DFT results

compound & system & theory & maximum Br-Si-F angle [deg] & smallest Br–Si–I bond angle [deg] & maximum Br-Si-I angle [deg] & bond angle ∠(F–Si–I) [deg] \\
\hline
gaseous SiFBr2I⁺ & doublet, cation of: dibromofluoroiodosilane & ωB97X-D3(BJ) & 115 & 85 & 115 & 109 \\